UWB₄ in Cmmm by DFT (PBE) → enthalpy of formation -0.51 eV atom⁻¹
Tm₂AgGe₃ in P6/mmm by r2SCAN meta-GGA → enthalpy of formation -0.52 eV atom⁻¹
W₃Ni₃SiP₂ in P-62m by r2SCAN meta-GGA → enthalpy of formation -0.34 eV atom⁻¹
Li4Cr2TcO7 in Cm by r2SCAN+rVV10 → net magnetic moment μ 0.00 μB per atom
Ta₂VW₆As in P4/nmm, spin-paired calculation by r2SCAN meta-GGA → density 16.30 g cm⁻³, cohesive energy of the solid 7.28 eV atom⁻¹, density of states at the Fermi level 0.394 per eV per atom
CsCuZnSe₂ in Cccm by r2SCAN+rVV10 → density 5.69 g cm⁻³, energy relative to competing phases 17 meV atom⁻¹, cohesive energy of the solid 3.27 eV atom⁻¹
Cs2LiAlSb2 in Ibam by DFT (PBE) → enthalpy of formation -0.52 eV atom⁻¹
La₂BeNiO₅ in Imma by r2SCAN+U → cell volume per atom 12.0 Å3/atom
NaPt₂AlO₆ in C2/m by r2SCAN+rVV10, from the elastic constants → polycrystalline P-wave velocity V_P 4.31 km/s, polycrystalline shear wave velocity v_s 2.51 km/s, Θ_D (elastic) 290 K
NaIO3 in R3c by r2SCAN+rVV10 → enthalpy of formation -0.97 eV atom⁻¹; vs lab value: NaIO3 (Pnma): formation enthalpy -481.79 kJ/mol (298 K)
Mg₂(OH)₄·7H₂O in P2 by r2SCAN+rVV10 → density 1.42 g cm⁻³, energy relative to competing phases 23 meV atom⁻¹, cohesive energy of the solid 3.80 eV atom⁻¹
CaVN2 in P4/nmm by r2SCAN meta-GGA → net magnetic moment μ 0.25 μB per atom